Simulation summary

1. the gas-phase reaction SiBrCl3 → SiCl3 + Br: r²SCAN-D4//PBE0-D3(BJ) ΔrH(298 K) 368.6 kJ/mol
2. gas-phase reaction CH3NC(CH3)NCO → CH3C(N)NCO + CH3: r²SCAN-D4//PBE0-D3(BJ) (remark: not checked against measurements) ΔrH(298 K) 305.1 kJ/mol
3. gas-phase reaction AlH2(acac) → AlH(CH3C(O)CHC(CH2)O) + H2, acac: acetylacetonate: optB88-vdW//PBE0-D3(BJ) (remark: the same calculation in ωB97M-V missed its lab check) ΔrH(298 K) 106.0 kJ/mol
4. ligand-exchange pathway from InCl3 + Al(CH3)3 to In(CH3)Cl2 + Al(CH3)2Cl in the gas phase: r²SCAN-D4//ωB97X-D3(BJ) (remark: not checked against measurements) ΔrH(298 K) -73.5 kJ/mol
5. the gas-phase ligand exchange Mo(CH2CHCH2)Cp(CO)2 + AlCl3 → Mo(CH2CHCH2)Cl(CO)2 + AlCpCl2: PW6B95-D3(BJ)//ωB97X-D3(BJ) (remark: not checked against measurements) ΔrH(298 K) 158.1 kJ/mol
6. gas-phase reaction Hf(MeCp)2Me(OMe) + HF → Hf(MeCp)2MeF + MeOH: CCSD(T)//PBE0-D3(BJ) (remark: not checked against measurements) ΔH_rxn at 298 K -44.1 kJ/mol
7. gas-phase reaction TeH(OMe) → Te + MeOH: CCSD(T)//PBE0-D3(BJ) (remark: not checked against measurements; spin-orbit coupling is treated only roughly) ΔH_rxn at 298 K 39.2 kJ/mol
8. gas-phase reaction ZnBr2 + H2O → ZnBr(OH) + HBr: r²SCAN-D4//PBE0-D3(BJ) (remark: not checked against measurements) ΔH_rxn at 298 K 98.5 kJ/mol
9. gas-phase addition reaction Ru[C(CH2)3](CO)2 + SiH4 → RuH(SiH3)[C(CH2)3](CO)2, tmm: trimethylenemethane: PW6B95-D3(BJ)//ωB97X-D3(BJ) (remark: the same calculation in ωB97M-V missed its lab check on transition metals' reaction enthalpies; a species has a lower, rearranged form; the bond is only partly broken in the product) ΔrH(298 K) -91.9 kJ/mol
10. silyl-transfer reaction SiH2I2 + SiH4 → SiH3SiHI2 + H2 in the gas phase: CCSD(T)//ωB97X-D3(BJ) (remark: not checked against measurements) ΔrH(298 K) 4.6 kJ/mol
11. the gas-phase reaction Y(iBu)3 → YH(iBu)2 + Me2C=CH2: CCSD(T)//PBE0-D3(BJ) (remark: not checked against measurements) ΔH_rxn at 298 K 100.1 kJ/mol
12. homogeneous gas reaction MoO2I2 + SiH4 → MoH(O)(SiH3O)I2 (addition route): ωB97M-V//ωB97X-D3(BJ) (remark: not checked against measurements) ΔrH(298 K) -68.6 kJ/mol, Gibbs free energy of the products relative to the reactants at 100 °C and 1 bar -19.1 kJ/mol, Gibbs free energy of the products relative to the reactants at 200 °C and 1 bar -5.1 kJ/mol, Gibbs free energy of the products relative to the reactants at 300 °C and 1 bar 8.8 kJ/mol, Gibbs free energy of the products relative to the reactants at 400 °C and 1 bar 22.6 kJ/mol
13. gas-phase reaction Mo(CH2CHCH2)4 → Mo(CH2CHCH2)2 + CH2CHCH2CH2CHCH2: PBE0-D3(BJ) (remark: not checked against measurements; a ground state's spin is unsure) ΔrH(298 K) 202.3 kJ/mol, reaction entropy change, ΔSr, at 298 K and 1 bar 266 J/(mol K)
14. gas-phase reaction Si(NMe2)4 + NH3 → Si(NH2)(NMe2)3 + HNMe2: ωB97M(2)//PBE0-D3(BJ) (remark: not checked against measurements) ΔH_rxn at 298 K 8.4 kJ/mol
15. ligand-exchange pathway from CrO2Cl2 + AlH3 to CrH(O)2Cl + AlH2Cl in the gas phase: r²SCAN-D4//ωB97X-D3(BJ) (remark: not checked against measurements; a species has a lower, rearranged form) ΔrH(298 K) -57.4 kJ/mol
16. gas-phase reaction GaF3 + NH3 → GaF2(NH2) + HF: CCSD(T)//PBE0-D3(BJ) (remark: not checked against measurements) ΔH_rxn at 298 K 13.8 kJ/mol